Simulation summary

We ran GW (G0W0@r²SCAN) on CsCl-type CaO and found that its computed energy band gap is 5.5 eV. As measured, CaO (rocksalt, Fm-3m) has a band gap of 6.9 eV.

When Zr2TaIn (space group P4/mmm) is calculated with r²SCAN, the computed energy band gap is 0.0 eV.

When K3Co2Cl8 (space group P-1) is calculated with HSE, the computed energy band gap is 0.1 eV.

When Cs2CaMgSb2 (space group P-4m2, #115) is calculated with HSE, the computed energy band gap is 1.8 eV.

We ran HSE on C6H6N4O (space group P21/c) and found that its computed energy band gap is 2.9 eV.

We ran HSE on CoSc2SnO6 (space group R3) and found that its computed energy band gap is 4.2 eV.

We ran r²SCAN+rVV10 on C14H15BrO3 (space group P21) and found that its computed energy band gap is 3.1 eV.

We ran r²SCAN on ScTiPd2 (space group Fm-3m, #225) and found that its computed energy band gap is 0.0 eV.

We ran HSE on K4Na2Pd(HIO6)2·8H2O (space group P-1, #2) and found that its computed energy band gap is 3.9 eV.

We ran r²SCAN on Fr2CuH3 (space group C2/c, #15) and found that its computed energy band gap is 1.4 eV.

We ran r²SCAN+rVV10 on RbH2SeI (space group Pmma, #51) and found that its computed energy band gap is 4.0 eV.

We ran HSE on Hf2ON2 (space group P1) and found that its computed energy band gap is 3.2 eV.

We ran r²SCAN+rVV10 on Ta2S8At (space group I422, #97) and found that its computed energy band gap is 0.0 eV.

When Au3Ga (space group I4/mcm, #140) is calculated with HSE, the computed energy band gap is 0.0 eV.

When ZrW14Mo (space group Cmmm) is calculated with r²SCAN, the computed energy band gap is 0.0 eV.

When Ce2CdZnAs2O2 (space group P-4m2, #115) is calculated with HSE, the computed energy band gap is 1.6 eV.